Calculations on KNaTl2O2 (space group No. 8) with r2SCAN yield a formation energy from the elements of -1.07 eV atom⁻¹. With r2SCAN+rVV10, we obtain for IrH7F12 (space group No. 12) a formation energy from the elements of -1.66 eV atom⁻¹. With r2SCAN, we obtain for Y5GeS4 (space group No. 87) a formation energy from the elements of -2.08 eV atom⁻¹. With r2SCAN, we obtain for Ba3Au4In4 (space group Immm) a formation energy from the elements of -0.69 eV atom⁻¹. With r2SCAN+rVV10, we obtain for RbPbPmCl6 (space group No. 163) a formation energy from the elements of -2.17 eV atom⁻¹. With r2SCAN+rVV10, we obtain for C12H9BrN2O2S (space group No. 2) a formation energy from the elements of -0.11 eV atom⁻¹. Calculations on ZrCoNi4 (space group F-43m) with r2SCAN yield a formation energy from the elements of -0.28 eV atom⁻¹. Calculations on LaCu4P3 (space group No. 123) with r2SCAN yield a formation energy from the elements of -0.56 eV atom⁻¹. Calculations on Rh6Ga5Si (space group Immm) with r2SCAN yield a formation energy from the elements of -0.71 eV atom⁻¹. Calculations on Pb2UO5 (space group C2/c) with r2SCAN yield a formation energy from the elements of -2.31 eV atom⁻¹. With r2SCAN, we obtain for MoNi2Rh (space group No. 62) a formation energy from the elements of -0.13 eV atom⁻¹. With r2SCAN, we obtain for Sc3Fe2RhGe3 (space group Amm2) a formation energy from the elements of -0.71 eV atom⁻¹. With r2SCAN, we obtain for La3Au2Zn3 (space group No. 63) a formation energy from the elements of -0.61 eV atom⁻¹. With r2SCAN, we obtain for La8Co3Au2 (space group No. 12) a formation energy from the elements of -0.21 eV atom⁻¹. Calculations on CaPt5P (space group P4/mmm) with r2SCAN yield a formation energy from the elements of -0.65 eV atom⁻¹. Calculations on CaScF5 (space group No. 15) with r2SCAN yield a formation energy from the elements of -4.22 eV atom⁻¹. Calculations on NiHfSnS3 (space group Cmcm) with r2SCAN+rVV10 yield a formation energy from the elements of -1.03 eV atom⁻¹. Calculations on TaV4Fe5 (space group P4/mmm) with r2SCAN yield a formation energy from the elements of -0.04 eV atom⁻¹. With r2SCAN, we obtain for CuPd3O6 (space group R3) a formation energy from the elements of -0.47 eV atom⁻¹. Calculations on C11H16ClNO3 (space group P-1) with r2SCAN+rVV10 yield a formation energy from the elements of -0.37 eV atom⁻¹. Calculations on Li4NiPd3O8 (space group C2/m) with r2SCAN+U yield a formation energy from the elements of -1.30 eV atom⁻¹. Calculations on La6MgGe2Se14 (space group No. 143) with r2SCAN+rVV10 yield a formation energy from the elements of -1.79 eV atom⁻¹. With r2SCAN+U, we obtain for kröhnkite-type Na2Fe(SO4)2·2H2O a formation energy from the elements of -1.64 eV atom⁻¹. Calculations on KNaPuSe3 (space group No. 11) with r2SCAN+rVV10 yield a formation energy from the elements of -1.52 eV atom⁻¹.